* reaction in water in which HF, acting with H<sub>3</sub>PO<sub>4</sub>, cleaves the Si–O bond of a Si(OH)<sub>2</sub>F-OSiH<sub>3</sub> cluster used to model SiO<sub>2</sub>, 3 further explicit waters, etchant at 1 mol/L, its parts already together, associative path: r2SCAN-D4/SMD//B3LYP-D4 (remark: this method missed its lab check) product-complex free energy at 25 °C, referenced to the free reactants 11.6 kJ mol⁻¹
* hydroxylated monoclinic HfO2(-111), with 2.3 terminal OH and 2.3 bridging OH per nm², recoil ejection of H from the surface, kick along the outward normal to the H atom, which has 1 H-O bond to the surface and is outermost, 1.31 nm² cell at 0 K: r2SCAN molecular dynamics (remark: not checked against measurements; from the kinematics of one elastic head-on hit from behind, so not a sputtering threshold) minimum He projectile energy E<sub>min</sub> for the threshold recoil 8.93 eV, minimum Ne projectile energy E<sub>min</sub> for the threshold recoil 31.7 eV, minimum Ar projectile energy E<sub>min</sub> for the threshold recoil 59.8 eV, minimum Kr projectile energy E<sub>min</sub> for the threshold recoil 122 eV, minimum Xe projectile energy E<sub>min</sub> for the threshold recoil 190 eV, electron energy E<sub>e</sub> required to produce the threshold recoil in a head-on elastic collision 2.63 keV
* Si, Te<sub>Si</sub>-C<sub>Si</sub>, charge +1, spin 1/2, about C3v symmetry, nucleus: Si with 4 Si at 2.35 to 2.36 Å, 8.29 Å from the atom with the most spin, mean of 3 alike: r2SCAN on HSE06 geometries (remark: sensitive to the k-mesh; the isotropic part lacks core polarization) isotropic ²⁹Si hyperfine parameter A<sub>iso</sub> -5.43 MHz, A<sub>dip</sub>(²⁹Si) (A∥ = A<sub>iso</sub> + 2A_dip) -0.38 MHz
* SiGe (F-43m) with V on 6.25% of the Si sites (1.5×10²¹ cm⁻³), ordered alloy, periodic array of neutral dopants, at the undoped r2SCAN lattice, no spin-orbit coupling: r2SCAN (remark: not checked against measurements; one dopant per cell can't show mixed charge states) free-hole count per dopant 1
* ZnSe, C<sub>Zn</sub> center, neutral, 1e20 defects/cm³: r2SCAN + T-matrix and Boltzmann transport (remark: this method missed its lab check) phonon heat conductivity at a temperature of 200 K 13.6 W m-1 K-1, phonon heat conductivity at a temperature of 400 K 8.02 W m-1 K-1, phonon heat conductivity at a temperature of 600 K 5.59 W m-1 K-1
* rutile SnO2 in P42/mnm, Re on Sn's site, net spin 2 μB at charge +1 and 3 μB at charge 0: HSE06 (remark: such values missed their lab check) E(q = +1, R<sub>eq</sub> of q = 0) − E(q = +1, R<sub>eq</sub> of q = +1) 0.88 eV, Huang–Rhys S of the final charge state +1 after a vertical transition at the geometry of charge state 0 14, 1D effective phonon energy ħΩ, charge +1, +1/0 CCD 56 meV, E(q = 0, R<sub>eq</sub> of q = +1) − E(q = 0, R<sub>eq</sub> of q = 0) 0.92 eV, Huang–Rhys S of the final charge state 0 after a vertical transition at the geometry of charge state +1 15, 1D effective phonon energy ħΩ, charge 0, +1/0 CCD 55 meV
* α-cristobalite SiO2(101) with 2.4 OSiMe3 and 2.4 OH per nm², band of the symmetric C-H stretch of CH3 bonded to Si (2 modes per cell) at the reacting site before the step O-H* + SiMe3(NMe2) → O-SiMe3* + HNMe2, 1.6 nm² cell: PBEsol (remark: such values missed their lab check in r2SCAN+rVV10; one of several forms of this termination) intensity-weighted average harmonic wavenumber 2949 cm⁻¹
* wurtzite BeO in P6<sub>3</sub>mc, Bi<sub>Be</sub> center: HSE06 (remark: spin-orbit coupling matters here, and is left out; the host's gap may be too narrow) acceptor ionization energy (0/−) 6.72 eV, charge-state transition level (0/−) under the CBM 2.85 eV
* lead-doped 3C-SiC (F-43m) with [Pb_C] = 7.6×10²⁰ cm⁻³ (1.56% of that sublattice), periodic array of neutral dopants, at the undoped r2SCAN lattice, no spin-orbit coupling: HSE06 on r2SCAN geometries (remark: not checked against measurements) impurity scattering potential for electrons (rms matrix element times cell volume) at q = 1.44 Å⁻¹ and 0.00 eV from the conduction band edge 130 eV Å³
* amorphous Si<sub>2</sub>N<sub>2</sub>O surface with 1.7 NH<sub>2</sub>/nm², 3.4 OH/nm² and 3.4 NH/nm², etch step (*NH)(*O)SiF2 + HF(g) → (*NH)SiF3 + *OH (HF breaking the Si-O back bond, with a neighbouring group of the surface as the proton's relay; once the site has reacted with 1 HF), at the Si that starts bonded to F at 1.58, F at 1.60, O at 1.62 and N at 1.68 Å, whose 1.62 Å bond breaks, 1.18 nm² cell: rev-vdW-DF2//r2SCAN+rVV10 (remark: r2SCAN+rVV10 missed its lab check on barriers; a higher saddle may lie on the way; its edge-sharing tetrahedra may be unusually reactive; one patch of a glass that a learned potential made; one site of one small amorphous model; the surface is metastable, as it has a lower form) reaction barrier measured from the adsorbed initial state 1.10 eV, transition-state energy relative to the separated reactants 0.11 eV, reverse activation barrier measured from an intermediate state 0.84 eV
* Al<sub>2</sub>Pt in Fm-3m, free-standing wire, 0.47 nm across and running along [100],, 6 atoms per repeat, as Al4Pt2: r2SCAN average bond length change upon relaxation from the ideal cut -3.3 %, max. NW cross-sectional width (nucleus to nucleus) 2.9 Å
* bixbyite In<sub>2</sub>O<sub>3</sub>(111) with a bridging hydroxyl coverage of 3.4 OH/nm², reaction O-SnI3* + H2O → O-SnI2(OH)* + HI (co-reactant's ligand exchange; following O-H* + SnI4 → O-SnI3* + HI; the grafted Sn is bonded to one O and one OH of the surface), 1.78 nm² cell: HSE06-D3(BJ)//r2SCAN+rVV10 (remark: r2SCAN+rVV10 missed its lab check on barriers; a higher saddle may lie on the way; a lower path may exist; the barrier may be largely the molecule's release from another site) activation energy with respect to the adsorbed reactant 1.63 eV, transition-state energy relative to the separated reactants 0.61 eV, reverse activation energy from the adsorbed products 0.20 eV, overall activation energy, largest rise from any state to a later one, with desorption included 1.99 eV
* AlTi<sub>2</sub>N in P6<sub>3</sub>/mmc, Nb diffusing by the vacancy mechanism, on Al's site, paired with a vacancy of Al: PBEsol on r2SCAN geometries (remark: not checked against measurements) E<sub>b</sub>(solute–vacancy), with E<sub>b</sub> > 0 for attraction 0.02 eV
* rock-salt Al<sub>0.75</sub>Sc<sub>0.25</sub>N co-doped with 2.08 at.% Zn and 2.08 at.% Hf (cation basis), stress-free, one quasi-random Al34Sc12HfZnN48 cell: PBEsol (remark: the same calculation in r2SCAN+rVV10 missed its lab check) relative energy (wurtzite phase = 0) 80.0 meV per formula unit
* C on Si's site near the interface of SiO2 on the polar faces of 4H-SiC, 1.7 Å into the amorphous SiO2 from interface 1, the Si face, (0001), of 4H-SiC against SiO2, at a site bonded to 4 O: HISS (remark: one site in one model; shallow levels aren't counted) charge state of lowest formation energy for E<sub>F</sub> from E<sub>v</sub> to E<sub>c</sub> of 4H-SiC 0.00 e
* silicon–oxygen bond rupture by F⁻ in water for the SiF<sub>3</sub>–OSn(OH)<sub>3</sub> cluster representing tin silicate, 3 further explicit waters, etchant at 1 mol/L, associative path: LC-ωPBE-D3(BJ)/SMD//B3LYP-D4 (remark: this method missed its lab check; includes the metal's uptake of water; the metal may hold too few waters; forms with a further bridge, which can be much lower, were left out) G<sub>rel</sub> of the reactant complex (RC) at 25 °C, with the infinitely separated reactants set to zero -39.4 kJ mol⁻¹, ΔG of TS1 for Si-F bond formation at 25 °C with respect to the separate reactants -26.0 kJ mol⁻¹, ΔG(INT1, adduct) at 25 °C relative to separated reactants -46.5 kJ mol⁻¹, ΔG(separated reactants → TS2) at 25 °C with 2 H transfers in TS2 -23.9 kJ mol⁻¹, Gibbs free energy change from the separated reactants to the second intermediate, an adduct, at 25 °C -42.3 kJ mol⁻¹, free-energy change at 25 °C on going from the isolated reactants to the third transition state (formation of the Si-O bond) -25.6 kJ mol⁻¹
* one additional O atom incorporated in an amorphous Ni<sub>50</sub>Zr<sub>50</sub> matrix, in one cell, at the most stable site, with nearby atoms Zr 2.09, Zr 2.13, Zr 2.13, Zr 2.14 Å away, without zero-point energy: RPBE on rescaled r2SCAN geometries (remark: not checked against measurements; a learned potential made the glass) dissolution energy per atom from gaseous triplet O<sub>2</sub> at the most stable site -4.47 eV
* gaseous Y(OMe)3, name: trimethoxoyttrium: binary-encounter-Bethe (BEB) theory on G0W0 levels//ωB97X-D3(BJ) (remark: not checked against measurements) total cross section for ionization by electron impact at 10 eV 0.0577 Å², total cross section for ionization by electron impact at 12 eV 1.21 Å², total cross section for ionization by electron impact at 15 eV 3.03 Å², total cross section for ionization by electron impact at 20 eV 7.30 Å², total cross section for ionization by electron impact at 30 eV 13.2 Å², total cross section for ionization by electron impact at 50 eV 18.5 Å²
* SnO<sub>2</sub>:V (P42/mnm, 4.17% of the Sn sublattice, [V] = 1.1×10²¹ cm⁻³), periodic array of neutral dopants, at the undoped r2SCAN lattice, no spin-orbit coupling: LAK on r2SCAN geometries (remark: not checked against measurements) impurity scattering potential for electrons (rms matrix element times cell volume) at q = 0.65 Å⁻¹ and 1.50 eV from the conduction band edge 42 eV Å³
* transfer of Cl from Ti(N(CH<sub>3</sub>)<sub>2</sub>)2(NH<sub>3</sub>)Cl<sub>2</sub>* to the surface, giving Ti(N(CH<sub>3</sub>)<sub>2</sub>)2(NH<sub>3</sub>)Cl* and Cl*, on N/Ti-terminated TiN(100): harmonic transition-state theory on r2SCAN+rVV10//rev-vdW-DF2 (remark: the same calculation in rev-vdW-DF2 missed its lab check on barriers) log10(k<sub>1</sub>/s⁻¹), forward step, T = 200 °C 2.0, log10(k<sub>1</sub>/s⁻¹), forward step, T = 300 °C 3.8, log10(k<sub>1</sub>/s⁻¹), forward step, T = 400 °C 5.0
* reaction MoH2Cp2* → MoH2(cyclo[CCHCHCHCH])(Cp)* + H* on Si-terminated tetragonal MoSi2(112) precovered with 3.6 N(CH3)2 per nm², 1.65 nm² cell: rev-vdW-DF2 (remark: this method missed its lab check on clean surfaces' barriers; it binds differently on the clean surface) ΔE<sub>TS</sub> relative to the clean surface (gas-phase reference for both) 0.95 eV
* Ge(001)-(2×1) with all other surface sites capped by H, reaction SnH3* + H* → SnH2* + H2(g) (elimination from an adsorbed fragment; the group's H leaves with the other site's H) at neighbouring atoms of two dimers in one row (Ge-SnH3 and Ge-H), 2.56 nm² cell: rev-vdW-DF2//r2SCAN+rVV10 (remark: not checked against measurements) barrier height 1.56 eV, reverse activation energy from the adsorbed products 1.33 eV
* monoclinic ZrO<sub>2</sub>, Sr<sub>Zr</sub> center, charge -1, spin 1/2, about C1 symmetry, nucleus: Zr with 7 O at 2.03 to 2.44 Å, 2.04 Å from the atom with the most spin: PBEsol on HSE06 geometries (remark: this charge is never the stable one; the isotropic part is numerically unsure by about 3 MHz; the isotropic part lacks core polarization) ⁹¹Zr Fermi contact term A<sub>iso</sub> 9.76 MHz
* t-Hf<sub>0.5</sub>Zr<sub>0.5</sub>O<sub>2</sub> (101) slab in vacuum (P42/nmc, 6 cation layers), indexed on a 3.6 × 3.6 × 5.2 Å cell, Hf and Zr in alternate planes, with 2 H2O taken up on each face, doped with 2 N for O and 1 O vacancy per 45 Å² cell, dopants in the second cation layer at the face with the higher vacuum level before doping: r2SCAN+rVV10 (remark: not checked against measurements; includes a lasting rearrangement of the host; sensitive to the arrangement of H; the k-mesh can miss a band edge) ionization energy of the face with the higher pre-doping vacuum level 5.49 eV, IE on the side of the slab with the lower vacuum level before doping 6.29 eV, EA of the face with the higher vacuum level before doping 1.79 eV, EA, face with the lower undoped vacuum level 2.60 eV, theoretical band gap E<sub>g</sub> (counting any surface states) 3.69 eV
* one Ca atom on free-standing monolayer 1H-WS2 with two neighbouring S vacancies in the upper face: rev-vdW-DF2 on r2SCAN+rVV10 geometries (remark: the same calculation in r2SCAN+rVV10 missed its lab check) E<sub>TS</sub> − E<sub>free</sub> atom for penetration through the sheet 3.69 eV, transition-state energy of through-layer migration, adatom on the pristine layer as reference 4.55 eV
* [Ga(H<sub>2</sub>PO<sub>4</sub>)<sub>3</sub>(H<sub>2</sub>O)<sub>3</sub>] (solvent: water), octahedral, singlet, ligand bound by 3 phosphoryl O, protonated at phosphoryl O ×6; ligand, in any protonation state: phosphate: B3LYP-D4/C-PCM with no outer waters (remark: a structure keeps a stray imaginary mode) minimum Ga–O_phosphoryl distance 1.929 Å, maximum Ga–O_phosphoryl distance 1.945 Å, shortest Ga–O(aqua) bond length 2.027 Å, Ga–H2O bond length (max) 2.070 Å
* gaseous AgCl, name: silver monochloride: G0W0@ωB97X-D3(BJ)//ωB97X-D3(BJ) (remark: not checked against measurements) negative of the energy of occupied level 1 relative to vacuum, counted from the highest, degenerate levels grouped 10.0 eV, negative of the energy of occupied level 2 relative to vacuum, counted from the highest, degenerate levels grouped 10.4 eV, negative of the energy of occupied level 3 relative to vacuum, counted from the highest, degenerate levels grouped 13.5 eV, negative of the energy of occupied level 4 relative to vacuum, counted from the highest, degenerate levels grouped 13.9 eV, negative of the energy of occupied level 5 relative to vacuum, counted from the highest, degenerate levels grouped 22.9 eV
* a-In–Ga–Zn–O with cation ratio In:Ga:Zn = 10:1:1, In atom (bonded to 5 O; 2.89 Å from the defect) at interstitial H (charge -1; as H on metal; nearest metals Ga at 1.6 Å, In at 2.9 Å, In at 3.1 Å, Zn at 3.2 Å and In at 3.3 Å): r2SCAN (remark: such values missed their lab check, which had only other elements; a learned potential made the glass; the structure isn't a minimum in HSE06; usually not the lowest form at this charge) ¹¹⁵In quadrupole coupling C_Q (eQV_zz/h) 289 MHz, η<sub>Q</sub> 0.19
* Cl diffusion along the coherent interface of Ir(111) with Ru(0001), matched at 1:1 surface cells, rotated by 0°, Ru strained by 0.5% and 0.5%: RPBE (remark: the same calculation in r2SCAN missed its lab check; an idealized interface; the defect probably lies lower away from the interface) energy barrier for Cl interstitial or interstitialcy migration along [-101] 1.02 eV, energy barrier for Cl interstitial or interstitialcy migration along [1-21] 1.02 eV
* a-In–Ga–Zn–O with cation ratio In:Ga:Zn = 3:1:2, O atom (bonded to 1 Ga and 2 Zn; 3.87 Å from the defect) at interstitial H (charge -1; as a hydroxyl; nearest metals Ga at 2.3 Å, Zn at 2.5 Å, In at 2.6 Å, In at 2.8 Å and Zn at 2.8 Å): r2SCAN (remark: such values missed their lab check; a learned potential made the glass; it may ionize in a larger cell; metals trap two of the electrons, and in HSE06 such forms are almost never as stable as charge +1) C_Q(¹⁷O) 4.12 MHz, η<sub>Q</sub> 0.65
* the aqueous oxidation of the Ge-Ge bond of Ge(GeH3)2(OH)-GeH3 (a cluster model of germanium) by H2O2, 3 further explicit waters, etchant at 1 mol/L, an alternative to the lowest path found, multistep oxidation: LC-ωPBE-D3(BJ)/SMD//B3LYP-D4 (remark: this method missed its lab check; ωB97M-V's barriers for Ge and SiGe are far above those from measured etch rates) activation free energy at 25 °C (largest rise from the reactants or any earlier minimum) 196.3 kJ mol⁻¹
* Cu in Fm-3m, adsorbed atomic Si on the (100) surface, unreconstructed, with the step along [011], on the vicinal (9 -1 1) surface with terraces 11.4 Å wide, one Si per 7.6 Å of step, with Si at the step, bonded to 2 Cu of the step's foot, 2 Cu of the terrace and 1 Cu of the step's edge: PBEsol Δz above the unrelaxed step-edge atoms -0.28 Å, Δx from the unrelaxed step edge (+x towards the lower terrace) 2.43 Å, minimum Si-Cu distance 2.33 Å